Calculated properties

the aqueous cleavage of the Ge-Ge bond of GeH2(GeH3)-GeH3 (a cluster model of germanium) by two HF, 3 further explicit waters, etchant at 1 mol/L, its parts already together, direct path with no adduct / r²SCAN-D4/SMD//B3LYP-D4 (remark: this method missed its lab check; the change with temperature is unreliable; ωB97M-V's barriers for Ge and SiGe are far above those from measured etch rates) / log₁₀(k_TST/s⁻¹) per bond (80 °C, [preassociated etchant] = 1 M): -12.1
wet chemical oxidation of the Si-Si bond in silicon (cluster model Si(OH)3-SiH3) by aqueous HO2⁻, 4 additional explicit water molecules, 1 M etchant, stepwise oxidation / LC-ωPBE-D3(BJ)/SMD//B3LYP-D4 (remark: this method missed its lab check; the change with temperature is unreliable) / log10 of the Eyring rate constant per bond (s⁻¹) at 80 °C and 1 M etchant: 2.5
breaking of the Si–N bond by two molecules of aqueous HF in a Si(OH)3-N(SiH3)2 cluster representing silicon nitride, explicit solvation by 3 extra waters, 1 molar etchant in preassociated form, associative channel / PBE0-D3(BJ)/SMD//B3LYP-D4 (remark: this method missed its lab check; the change with temperature is unreliable; ωB97M-V's Si-N barriers are far below those from measured etch rates) / log₁₀(k_TST/s⁻¹) per bond (80 °C, [preassociated etchant] = 1 M): 1.3
the aqueous cleavage of the Si-N bond of Si(NH2)2F-NHSiH3 (a cluster model of silicon nitride) by HCl, 3 further explicit waters, etchant at 1 mol/L, its parts already together, associative path / r²SCAN-D4/SMD//B3LYP-D4 (remark: this method missed its lab check; the change with temperature is unreliable; probably overstates the barrier, as another protonated group would leave first; ωB97M-V's Si-N barriers are far below those from measured etch rates) / log₁₀(k_TST/s⁻¹) per bond (80 °C, [preassociated etchant] = 1 M): -4.1
aqueous cleavage of the Si-H bond of Si(SiH3)3-H (a cluster model of silicon) by HF with HCl, 3 additional explicit water molecules, 1 M preassociated etchant, direct pathway without adduct formation / LC-ωPBE-D3(BJ)/SMD//B3LYP-D4 (remark: this method missed its lab check; the change with temperature is unreliable) / log₁₀(k_TST/s⁻¹) per bond (80 °C, [preassociated etchant] = 1 M): -3.1
cleavage of the Sc–O bond by HF in water for the Sc(OH)2(H2O)-OSc(OH)2(H2O) cluster model of Sc2O3, 1 M etchant, 3 more waters treated explicitly, bond from the metal to the incoming group forms first / r²SCAN-D4/SMD//B3LYP-D4 (remark: this method missed its lab check; the change with temperature is unreliable; the metal has fewer neighbors than in many solids, so may react far more easily than its film; the metal may hold too few waters; ωB97M-V's barriers on metals are below measured ones; forms with a further bridge, which can be much lower, were left out) / log10 of the Eyring rate constant per bond (s⁻¹) at 80 °C and 1 M etchant: 5.6
aqueous cleavage of the Sb-O bond of Sb(OH)2-OSb(OH)2 (a cluster model of the native oxide of a III-V compound of Sb) by HCl, explicit solvation by 3 extra waters, 1 molar etchant in preassociated form, associative channel / r²SCAN-D4/SMD//B3LYP-D4 (remark: this method missed its lab check; the change with temperature is unreliable) / log₁₀(k_TST/s⁻¹) per bond (80 °C, [preassociated etchant] = 1 M): 10.2
the aqueous cleavage of the Si-O bond of Si(OH)-O at a bridgehead of the cage Si(OSiH2O)3SiH (a cluster model of SiO2) by HF, 3 further explicit waters, etchant at 1 mol/L, associative path / r²SCAN-D4/SMD//B3LYP-D4 (remark: this method missed its lab check; the change with temperature is unreliable) / log10 of the Eyring rate constant per bond (s⁻¹) at 80 °C and 1 M etchant: 3.2
oxidative reaction between the HO2⁻ ion and the Ge–H bond of Ge(SiH3)2F–H (model cluster for SiGe) in aqueous medium, 3 additional explicit water molecules, 1 M etchant, stepwise oxidation / LC-ωPBE-D3(BJ)/SMD//B3LYP-D4 (remark: this method missed its lab check; the change with temperature is unreliable; ωB97M-V's barriers for Ge and SiGe are far above those from measured etch rates) / log10 of the Eyring rate constant per bond (s⁻¹) at 80 °C and 1 M etchant: -7.7
the aqueous cleavage of the Al-O bond of [Al(OH)3-OSi(OH)3]⁻ (a cluster model of a silicate of Al) by HF2⁻, 3 further explicit waters, etchant at 1 mol/L, a path on which the metal first binds the new group / LC-ωPBE-D3(BJ)/SMD//B3LYP-D4 (remark: this method missed its lab check; the change with temperature is unreliable; continuum solvation is poor at so high a charge; the metal has fewer neighbors than in many solids, so may react far more easily than its film; the metal may hold too few waters; ωB97M-V's barriers on metals are below measured ones; forms with a further bridge, which can be much lower, were left out) / log10 of the Eyring rate constant per bond (s⁻¹) at 80 °C and 1 M etchant: 5.1
Si–Si bond breaking by NH3 attack on SiH(SiH3)2-SiH3 in water (cluster model for Si), explicit solvation by 3 extra waters, 1 molar etchant, direct channel, not via an adduct / LC-ωPBE-D3(BJ)/SMD//B3LYP-D4 (remark: this method missed its lab check; the change with temperature is unreliable) / log10 of the Eyring rate constant per bond (s⁻¹) at 80 °C and 1 M etchant: -12.2
aqueous reaction between the H2F3⁻ anion and Si(SiH3)3-H (a cluster analogue of silicon) that breaks the Si–H bond, 3 extra explicit H2O, [etchant] = 1 M, associative pathway / LC-ωPBE-D3(BJ)/SMD//B3LYP-D4 (remark: this method missed its lab check; the change with temperature is unreliable) / log10 of the Eyring rate constant per bond (s⁻¹) at 80 °C and 1 M etchant: -2.2
the aqueous cleavage of the Ge-Sn bond of GeF3-SnH3 (a cluster model of GeSn) by water, 3 further explicit waters, in pure water, associative path / ωB97M-V/C-PCM//B3LYP-D4 (remark: this method missed its lab check; the change with temperature is unreliable) / lg(k/s⁻¹) per bond from Eyring theory in pure H2O at 80 °C: -14.7 / lg(k/s⁻¹) per bond from Eyring theory in pure H2O at 160 °C: -11.3
NH3-mediated Ge–O bond hydrolysis in Ge(OH)3–OGe(OH)3 (GeO2 cluster model) in water, 3 extra explicit H2O, [etchant] = 1 M, associative pathway / ωB97M-V/C-PCM//B3LYP-D4 (remark: this method missed its lab check; the change with temperature is unreliable) / log10 of the Eyring rate constant per bond (s⁻¹) at 80 °C and 1 M etchant: 6.2
H3PO4-aided reaction of Si(NH2)2F-N(SiH3)2 (SiN cluster model) with liquid water to break the Si-N bond, 3 extra explicit H2O, [etchant] = 1 M, associative pathway / LC-ωPBE-D3(BJ)/SMD//B3LYP-D4 (remark: this method missed its lab check; the change with temperature is unreliable; ωB97M-V's Si-N barriers are far below those from measured etch rates) / log10 of the Eyring rate constant per bond (s⁻¹) at 80 °C and 1 M etchant: 7.7 / log10 of the Eyring rate constant per bond (s⁻¹) at 160 °C and 1 M etchant: 6.8
the aqueous cleavage of the Ge-O bond of GeF3-OSiH3 (a cluster model of SiGe's oxide) by HF, 3 further explicit waters, etchant at 1 mol/L, associative path / ωB97M-V/C-PCM//B3LYP-D4 (remark: this method missed its lab check; the change with temperature is unreliable) / log10 of the Eyring rate constant per bond (s⁻¹) at 80 °C and 1 M etchant: 5.1
the aqueous cleavage of the Hf-O bond of Hf(OH)3-OY(OH)2(H2O) (a cluster model of doped or mixed HfO2) by water, 3 further explicit waters, in pure water, hydrolysis / LC-ωPBE-D3(BJ)/SMD//B3LYP-D4 (remark: this method missed its lab check; the change with temperature is unreliable; the metal has fewer neighbors than in many solids, so may react far more easily than its film; the metal may hold too few waters; ωB97M-V's barriers on metals are below measured ones; forms with a further bridge, which can be much lower, were left out) / lg(k/s⁻¹) per bond from Eyring theory in pure H2O at 80 °C: 3.6 / lg(k/s⁻¹) per bond from Eyring theory in pure H2O at 160 °C: 5.1
V–O bond cleavage in VO(OH)2-OVO(OH)2 (a cluster model of V2O5) by HF together with H3O⁺ in aqueous solution, microsolvated by 3 additional H2O, c(preassociated etchant) = 1 mol/L, entering ligand first adds to the metal center / r²SCAN-D4/SMD//B3LYP-D4 (remark: this method missed its lab check; the change with temperature is unreliable; the metal has fewer neighbors than in many solids, so may react far more easily than its film; the metal may hold too few waters; ωB97M-V's barriers on metals are below measured ones; forms with a further bridge, which can be much lower, were left out) / log₁₀(k_TST/s⁻¹) per bond (80 °C, [preassociated etchant] = 1 M): 3.7
aqueous GeCl(OH)2-OGeH3 + H2O2 reaction (Ge–O cleaved, etchant O–O bond preserved, GeO2 cluster model), 3 extra explicit H2O, [etchant] = 1 M, associative pathway / r²SCAN-D4/SMD//B3LYP-D4 (remark: this method missed its lab check; the change with temperature is unreliable) / log10 of the Eyring rate constant per bond (s⁻¹) at 80 °C and 1 M etchant: 5.0
aqueous oxidation of the Si-Si bond of Si(OSiH3)2(SiH3)-SiH3 (a cluster model of silicon under its native oxide) by peracetic acid, 3 additional explicit water molecules, 1 M etchant, stepwise oxidation / LC-ωPBE-D3(BJ)/SMD//B3LYP-D4 (remark: this method missed its lab check; the change with temperature is unreliable) / log10 of the Eyring rate constant per bond (s⁻¹) at 80 °C and 1 M etchant: -4.7
silicon nitride wet-etch step in which aqueous H3O⁺ breaks the Si-N bond of the model cluster Si(NHSiH3)(NH2)2-NH2 by acid hydrolysis, 3 extra explicit H2O, [etchant] = 1 M, associative pathway / ωB97M-V/C-PCM//B3LYP-D4 (remark: this method missed its lab check; the change with temperature is unreliable; ωB97M-V's Si-N barriers are far below those from measured etch rates) / log10 of the Eyring rate constant per bond (s⁻¹) at 80 °C and 1 M etchant: 8.3 / log10 of the Eyring rate constant per bond (s⁻¹) at 160 °C and 1 M etchant: 8.7
aqueous cleavage of the Si-O bond of Si(OH)-O at a corner of the cube Si8O12, whose other corners bear H (a cluster model of SiO2) by F⁻, 3 extra explicit H2O, [etchant] = 1 M, associative pathway / r²SCAN-D4/SMD//B3LYP-D4 (remark: this method missed its lab check; the change with temperature is unreliable; B3LYP-D4 and ωB97M-V disagree, so the saddle may be misplaced) / log10 of the Eyring rate constant per bond (s⁻¹) at 80 °C and 1 M etchant: -5.5
the aqueous cleavage of the Si-H bond of SiH(GeH3)F-H (a cluster model of SiGe) by OH⁻, 3 further explicit waters, etchant at 1 mol/L, associative path / DLPNO-CCSD(T)/CBS//B3LYP-D4 plus ωB97M-V/SMD solvation (remark: this method missed its lab check; the change with temperature is unreliable; rough, as its top isn't a saddle) / log10 of the Eyring rate constant per bond (s⁻¹) at 80 °C and 1 M etchant: 4.3
the aqueous cleavage of the Ge-Si bond of GeH2(SiH3)-SiH3 (a cluster model of SiGe) by F⁻, 3 further explicit waters, etchant at 1 mol/L, direct path with no adduct / DLPNO-CCSD(T)/CBS//B3LYP-D4 plus ωB97M-V/SMD solvation (remark: this method missed its lab check; the change with temperature is unreliable; ωB97M-V's barriers for Ge and SiGe are far above those from measured etch rates) / log10 of the Eyring rate constant per bond (s⁻¹) at 80 °C and 1 M etchant: -16.2
the aqueous cleavage of the Si-Si bond of SiH2(OH)-Si(SiH3)2GeH3 (a cluster model of SiGe) by water, 3 further explicit waters, in pure water, direct path with no adduct / ωB97M-V/C-PCM//B3LYP-D4 (remark: this method missed its lab check; the change with temperature is unreliable) / lg(k/s⁻¹) per bond from Eyring theory in pure H2O at 80 °C: -0.8 / lg(k/s⁻¹) per bond from Eyring theory in pure H2O at 160 °C: 0.1
the aqueous cleavage of the Si-O bond of SiH(OSiH3)2-OSiH3 (a cluster model of hydrogen silsesquioxane) by H3PO4, 3 further explicit waters, etchant at 1 mol/L, associative path / ωB97M-V/C-PCM//B3LYP-D4 (remark: this method missed its lab check; the change with temperature is unreliable) / log10 of the Eyring rate constant per bond (s⁻¹) at 80 °C and 1 M etchant: -0.9 / log10 of the Eyring rate constant per bond (s⁻¹) at 160 °C and 1 M etchant: -0.4
the aqueous oxidation of the Si-H bond of SiH(GeH3)2-H (a cluster model of SiGe) by peracetic acid, 3 further explicit waters, etchant at 1 mol/L, one-step oxidation / PBE0-D3(BJ)/SMD//B3LYP-D4 (remark: this method missed its lab check; the change with temperature is unreliable; B3LYP-D4 and ωB97M-V disagree, so the saddle may be misplaced) / log10 of the Eyring rate constant per bond (s⁻¹) at 80 °C and 1 M etchant: -5.2
aqueous cleavage of the Si-Si bond of SiH2(OH)-SiH2BH3⁻ (a cluster model of boron-doped silicon) by F⁻, 3 extra explicit H2O, [etchant] = 1 M, associative pathway / PBE0-D3(BJ)/SMD//B3LYP-D4 (remark: this method missed its lab check; the change with temperature is unreliable; continuum solvation is poor at so high a charge) / log10 of the Eyring rate constant per bond (s⁻¹) at 80 °C and 1 M etchant: -7.8
H3O⁺-assisted Si–N bond scission by HF in water at a corner Si(OH)-NH unit of the silicon nitride cage cluster Si4(NH)6 with its remaining corners capped by H, 3 additional explicit water molecules, 1 M preassociated etchant, direct pathway without adduct formation / ωB97M-V/C-PCM//B3LYP-D4 (remark: this method missed its lab check; the change with temperature is unreliable; ωB97M-V's Si-N barriers are far below those from measured etch rates) / log₁₀(k_TST/s⁻¹) per bond (80 °C, [preassociated etchant] = 1 M): 10.8
the aqueous cleavage of the Si-N bond of Si(NH2)3-NHSiH3 (a cluster model of silicon nitride) by H3PO4 with H3O⁺, 3 further explicit waters, etchant at 1 mol/L, its parts already together, associative path / PBE0-D3(BJ)/SMD//B3LYP-D4 (remark: this method missed its lab check; the change with temperature is unreliable; probably overstates the barrier, as another protonated group would leave first; ωB97M-V's Si-N barriers are far below those from measured etch rates) / log₁₀(k_TST/s⁻¹) per bond (80 °C, [preassociated etchant] = 1 M): 6.5 / log₁₀(k_TST/s⁻¹) per bond (160 °C, [preassociated etchant] = 1 M): 7.8
aqueous oxidation of the Si-Sb bond of SiH2(OH)-SbH2 (a cluster model of antimony-doped silicon) by HO2⁻, 3 additional explicit water molecules, 1 M etchant, stepwise oxidation / DLPNO-CCSD(T)/CBS//B3LYP-D4 plus ωB97M-V/SMD solvation (remark: this method missed its lab check; the change with temperature is unreliable) / log10 of the Eyring rate constant per bond (s⁻¹) at 80 °C and 1 M etchant: 7.3
Sn(OH)3-OSi(OH)3 + OH⁻ reaction in water (Sn–O bond breaking, Sn silicate cluster model), 1 M etchant, +3 explicit H2O, hydrolytic cleavage / PBE0-D3(BJ)/SMD//B3LYP-D4 (remark: this method missed its lab check; the change with temperature is unreliable; rough, as its top isn't a saddle; the metal has fewer neighbors than in many solids, so may react far more easily than its film; the metal may hold too few waters; ωB97M-V's barriers on metals are below measured ones; forms with a further bridge, which can be much lower, were left out) / log10 of the Eyring rate constant per bond (s⁻¹) at 80 °C and 1 M etchant: 8.3